DFT results

According to r2SCAN meta-GGA, the Ru(Si)× defect in Hf2RuSi2 (space group P4/mbm, no. 127) (calculated in a cell of 30 atoms) has a mean outward NN displacement Δr around the defect of 0.018 Å and a maximum change in position of a host atom of 0.084 Å.

At the HSE06 hybrid DFT level, Ag3Al5 (space group P4mm, no. 99) shows a density of electronic states g(E) within roughly 0.4 eV on either side of the Fermi level of 0.260 states/eV per atom.

At the r2SCAN meta-GGA level, a (110)-oriented TaMoN surface (space group P4/nmm, no. 129) (d_slab = 10.8 Å) shows a surface formation energy of 2.53 J m-2.

At the HSEsol level, the (10-11) surface of WMoRu6 (space group P-3m1) (8.3 Å film) shows a density of electronic states g(E) within roughly 0.2 eV on either side of the Fermi level of 0.698 states/eV per atom.

According to HSE06 hybrid DFT, the Mn(Zn) defect (site 3 of 4) in Cd3Zn4O7 (space group Cm, no. 8) (substitution level 1/12) has a ΔE_sub of -0.76 eV.

At the DFT (PBEsol) level, the Ag(Cu)× defect in LaAgCuGe2 (space group I-4m2, no. 119) (25-atom simulation cell, with respect to the elemental phases) shows a defect formation enthalpy ΔH_f of 0.04 eV.

At the r2SCAN meta-GGA level, the Te(Sb) defect in Ga5AlP4Sb2 (space group Pmm2, no. 25) (substitution level 1/8) shows a ΔE_sub of 0.49 eV.

At the BEEF-vdW level, GaSn2Sb (space group I-42d, no. 122) shows a density of electronic states g(E) within roughly 0.4 eV on either side of the Fermi level of 0.098 states/eV per atom.